Compound; Symmetry; Case; experiment; Method; Calculated band gap [eV]
Al6PAs5; Pm; -; -; HSE06@PBE; 2.01
Ta2VSi6; C222; -; -; optB88-vdW; 0.00
SnZnTe2; R-3m; -; -; TPSS; 0.00
Si3P4; Fd-3m; -; -; r²SCAN; 0.00
Sb2S3; -; sheet, +1.5% biaxial strain in its plane; -; optB88-vdW; 1.14
ThCu2Si2; P4/nmm; -; -; r²SCAN; 0.00
WMoTe4; -; 2D slab, -2.4% biaxial strain in its plane; -; LDA+SOC; 0.93
orthorhombic BaTiO3; -; -; BaTiO3 (P4mm): band gap 3.3 eV (n-type); GGA-PBEsol; 2.08